Calculated properties

* spinel ZnGa2O4 in Fd-3m, (100) surface, another cut: r²SCAN (remark: may be polar) surface energy γ 1.89 J/m²
* Co6InGe(101) surface in P4/mmm: r²SCAN surface energy γ 1.74 J/m²
* defect chalcopyrite ZnGa2Te4 in I-4, (101) surface: r2SCAN+rVV10 surface energy γ 0.50 J/m²
* Zr10Ga3Sb3(11-22) surface in P-62m: r²SCAN surface energy γ 1.62 J/m²
* β-GaO(OH) in Pmn21, (010)-oriented surface: r²SCAN surface energy γ 0.71 J/m²
* Ti8N5(100) surface in P-4m2: r²SCAN surface energy γ 1.80 J/m²
* Ca2Hg in Pnma, (102) surface: r²SCAN surface energy γ 0.63 J/m²
* V-phase Sc2AlSi2(110) surface: r²SCAN surface energy γ 1.46 J/m²
* Fe3In(001) surface in Pmmn: r²SCAN surface energy γ 1.27 J/m²
* Heusler Cu2HfAl in Fm-3m, (100) surface: r²SCAN surface energy γ 2.10 J/m²
* bcc V(411) surface: r²SCAN surface energy γ 2.84 J/m²; vs measured: V (bcc, Im-3m): mean surface energy 2.5 J/m²
* CaAgTl in P-6m2, (0001) surface: r²SCAN surface energy γ 0.71 J/m²
* Ti2GaGe3(111) surface in Amm2: r²SCAN surface energy γ 1.39 J/m²
* Nd2ScSi2(310) surface in P4/mbm: r²SCAN surface energy γ 1.28 J/m²
* BiCuOTe in P4/nmm, (101) surface: r²SCAN surface energy γ 0.37 J/m²
* CdAlBiTe(11-20) surface in R3m: r²SCAN surface energy γ 0.35 J/m²
* Fe2Co3(001) surface in I4/mmm: r²SCAN surface energy γ 2.82 J/m²
* PrRu2Ge2(001) surface in I4/mmm: r²SCAN surface energy γ 1.24 J/m²
* LiPd4Cd8(100) surface in I4/mmm: r²SCAN surface energy γ 0.85 J/m²
* AgHf2(PO4)3(01-12) surface in R-3c: r²SCAN (remark: may be polar) surface energy γ 1.07 J/m²
* CaPbF4(001) surface in P4/mmm: r²SCAN surface energy γ 0.39 J/m²
* CaGa4O7(111) surface in C2/c, same orientation, cut at a different position: r²SCAN surface energy γ 1.14 J/m²
* SrPd2Si2 in I4/mmm, (104) surface: r²SCAN surface energy γ 1.01 J/m²
* Cd2Sn2As3N(10-1) surface in C2: r²SCAN surface energy γ 0.64 J/m²